Calculated properties

amorphous ternary oxide containing indium and zinc in a mole ratio of 5 to 1, metal with a share of the trapped electrons at an O vacancy holding one H (charge -1; with two electrons trapped on metals) / HSE06 ΔSCF on r2SCAN geometries (remark: not checked against measurements; a learned potential made the glass; without the cell's charged background, about 0.2 eV higher per unit of positive charge; most sites may ionize in a larger cell; some sites aren't minima in HSE06; most sites are probably less stable than at charge +1) / mean In 3d core-level binding-energy shift over 21 In sites (relative to the In mean in the defect-free film): -0.34 eV / minimum In 3d core-level binding-energy shift over 21 In sites (relative to the In mean in the defect-free film): -0.77 eV / ΔBE(In 3d) relative to the In mean in the defect-free film (max of 21 In sites): 0.15 eV / In 3d core-level shift (CLS) averaged over the 5 sites with 3 O as bonded neighbours and referenced to the mean In binding energy in the defect-free film: -0.24 eV / In 3d core-level shift (CLS) averaged over the 12 sites with 4 O as bonded neighbours and referenced to the mean In binding energy in the defect-free film: -0.38 eV
In₂O₃ with an amorphous structure, In atom (with a share of the trapped electrons; neighbours O at 2.07, 2.19 and 2.27 Å; nearest metal In at 3.05 Å; 4.07 Å from the defect) at interstitial H (charge -1; as a hydroxyl; nearest metals In at 2.6 Å, In at 2.7 Å, In at 2.8 Å, In at 2.8 Å and In at 2.9 Å) / HSE06 ΔSCF on r2SCAN geometries (remark: not checked against measurements; a learned potential made the glass; metals trap two of the electrons, and in HSE06 such forms are almost never as stable as charge +1; includes a lasting rearrangement of the glass; without the cell's charged background, about 0.2 eV higher per unit of positive charge) / In 3d core-level binding energy shift relative to the In average in the defect-free film: -0.24 eV
amorphous In-Ga-Zn-O (In:Ga:Zn = 3:1:1), In atom (neighbours O at 2.06, 2.06, 2.10, 2.13 and 2.33 Å; nearest metal Ga at 3.00 Å), defect-free quenched configuration #5 / LAK ΔSCF on r2SCAN geometries (remark: not checked against measurements; a learned potential made the glass) / In 3d core-level binding energy shift relative to the In average in the defect-free film: -0.06 eV
amorphous In-Ga-Zn-O (In:Ga:Zn = 3:1:2), In atom (with a share of the trapped electrons; neighbours O at 2.09, 2.14 and 2.19 Å; nearest metal Ga at 3.04 Å; 4.76 Å from the defect) at an O vacancy holding one H (charge -1; as H on metal; the missing O was bonded to 1 In and 2 Zn; nearest metals Zn at 1.8 Å, Zn at 2.0 Å, In at 2.1 Å, In at 3.3 Å and Ga at 3.4 Å) / r2SCAN ΔSCF (remark: not checked against measurements; a learned potential made the glass; it may ionize in a larger cell; metals trap two of the electrons, and in HSE06 such forms are almost never as stable as charge +1; without the cell's charged background, about 0.2 eV higher per unit of positive charge) / In 3d core-level binding energy shift relative to the In average in the defect-free film: -0.83 eV
amorphous In-Ga-Zn oxide (In:Ga:Zn = 4:1:1), In atom (with a share of the trapped electrons; neighbours O at 2.20, 2.21, 2.23 and 2.34 Å; nearest metal Ga at 2.82 Å; 4.95 Å from the defect) at an O vacancy holding one H (charge -1; as H on metal; the missing O was bonded to 2 In, 1 Ga and 1 Zn; nearest metals Zn at 2.0 Å, In at 2.2 Å, In at 2.3 Å, Ga at 2.5 Å and Ga at 3.3 Å) / r2SCAN ΔSCF (remark: not checked against measurements; a learned potential made the glass; it may ionize in a larger cell; metals trap two of the electrons, and in HSE06 such forms are almost never as stable as charge +1; without the cell's charged background, about 0.2 eV higher per unit of positive charge) / In 3d core-level binding energy shift relative to the In average in the defect-free film: -0.28 eV
amorphous In-Ga-Zn-O (In:Ga:Zn = 3:2:1), In atom (with a share of the trapped electrons; neighbours O at 2.16, 2.22, 2.22 and 2.29 Å; nearest metal Zn at 3.01 Å; 1.89 Å from the defect) at an O vacancy (charge 0; the missing O was bonded to 3 In and 1 Zn; nearest metals In at 1.9 Å, Zn at 1.9 Å, In at 2.1 Å, In at 3.2 Å and Zn at 3.5 Å) / LAK ΔSCF on r2SCAN geometries (remark: not checked against measurements; a learned potential made the glass; it may ionize in a larger cell) / In 3d core-level binding energy shift relative to the In average in the defect-free film: -0.59 eV
zincblende InP, nitrogen-vacancy pair (N(P)–Vac(P)), charge -1, atom: In with 1 N at 2.28 Å, 2 P at 2.63 to 2.76 Å and 1 In at 3.10 Å, 2.3 Å from the defect / HSE06 ΔSCF on r2SCAN geometries (remark: such values missed their lab check, which had only other elements; one k-point can split like atoms by about 0.3 eV) / In 3d core-level shift (CLS) referenced to the ideal bulk crystal: -0.45 eV
amorphous ternary oxide containing indium and zinc in a mole ratio of 2 to 1, In atom (neighbours O at 2.11, 2.12, 2.21 and 2.22 Å; H at 1.79 Å; nearest metal In at 3.24 Å; 1.79 Å from the defect) at an O vacancy holding two H (charge +2; as one H on metal and a hydroxyl; the missing O was bonded to 4 In; nearest metals In at 1.9 Å, In at 2.4 Å, In at 2.5 Å, In at 2.9 Å and Zn at 3.5 Å) / LAK ΔSCF on r2SCAN geometries (remark: not checked against measurements; a learned potential made the glass; without the cell's charged background, about 0.2 eV higher per unit of positive charge) / In 3d core-level binding energy shift relative to the In average in the defect-free film: 0.30 eV
amorphous ternary oxide containing indium and gallium in a mole ratio of 1 to 2, In atom (neighbours O at 2.04, 2.12, 2.15 and 2.30 Å; H at 1.81 Å; nearest metal Ga at 3.25 Å; 1.81 Å from the defect) at interstitial H (charge -1; as H on metal; nearest metals In at 1.8 Å, In at 1.9 Å, Ga at 2.6 Å, Ga at 3.0 Å and Ga at 3.1 Å) / r2SCAN ΔSCF (remark: not checked against measurements; a learned potential made the glass; usually not the lowest form at this charge; includes a lasting rearrangement of the glass; without the cell's charged background, about 0.2 eV higher per unit of positive charge) / In 3d core-level binding energy shift relative to the In average in the defect-free film: 0.08 eV
amorphous In-Ga-Zn oxide (In:Ga:Zn = 2:1:3), In atom (neighbours O at 2.11, 2.14, 2.18, 2.18, 2.43 and 2.58 Å; nearest metal Zn at 3.20 Å; 2.19 Å from the defect) at an O vacancy (charge +2; the missing O was bonded to 3 In and 1 Zn; nearest metals In at 2.2 Å, Zn at 2.4 Å, In at 2.4 Å, In at 2.5 Å and Zn at 2.8 Å) / LAK ΔSCF on r2SCAN geometries (remark: not checked against measurements; a learned potential made the glass; without the cell's charged background, about 0.2 eV higher per unit of positive charge) / In 3d core-level binding energy shift relative to the In average in the defect-free film: 0.64 eV
amorphous ternary oxide containing indium and zinc in a mole ratio of 1 to 1, In atom (neighbours O at 2.13, 2.15, 2.21, 2.22 and 2.28 Å; H at 1.93 Å; nearest metal Zn at 3.13 Å; 1.92 Å from the defect) at an O vacancy holding one H (charge +1; as H on metal; the missing O was bonded to 3 In; nearest metals In at 1.9 Å, In at 2.3 Å, In at 2.6 Å, Zn at 3.3 Å and Zn at 3.3 Å) / HSE06 ΔSCF on r2SCAN geometries (remark: not checked against measurements; a learned potential made the glass; includes a lasting rearrangement of the glass; without the cell's charged background, about 0.2 eV higher per unit of positive charge) / In 3d core-level binding energy shift relative to the In average in the defect-free film: -0.12 eV
amorphous In-Ga-Zn oxide (In:Ga:Zn = 5:1:6), In atom (with a share of the trapped electrons; neighbours O at 2.14, 2.27, 2.34 and 2.42 Å; nearest metal Zn at 2.84 Å; 1.57 Å from the defect) at an O vacancy with one H 2.5 Å away (charge -1; as H on metal; the missing O was bonded to 2 In and 2 Zn; the metals nearest to the vacant site are In at 1.6 Å, In at 1.9 Å, In at 2.5 Å, Zn at 2.5 Å and Zn at 2.8 Å) / HSE06 ΔSCF on r2SCAN geometries (remark: not checked against measurements; a learned potential made the glass; it may ionize in a larger cell; metals trap two of the electrons, and in HSE06 such forms are almost never as stable as charge +1; includes a lasting rearrangement of the glass; without the cell's charged background, about 0.2 eV higher per unit of positive charge) / In 3d core-level binding energy shift relative to the In average in the defect-free film: -0.10 eV